Task: estimate the BEEF-vdW result for a Fe substitutional on Nb in orthorhombic TaNbMo₂S₈ (Pmm2) (site fraction 1/4).
Answer: energy of substitution 1.53 eV

Q: What does r2SCAN+SOC give for the (11-20) facet of trigonal AuInSb (P3m1) (d_slab = 8.1 Å)?
A: The workfunction is 4.53 eV.

Task: estimate the PBEsol result for Si4CSnGe2 (Cm) (remark: doubtful: the cell and its end members may not have kept one structure).
Answer: E_mix (ref. Si₄CGe₃ and Si₄CSn₃, both Cm) 87.86 meV atom⁻¹

Q: What does LAK give for the (100) facet of tetragonal Pb₄SnSSe₄ (I4/m) (d_slab = 9.5 Å)?
A: The valence band maximum below the vacuum level is 4.70 eV.